First-principles data

Compound, Symmetry, Method, Bulk modulus [GPa]
AgPtMn₂, No. 22, DFT-PBEsol, 144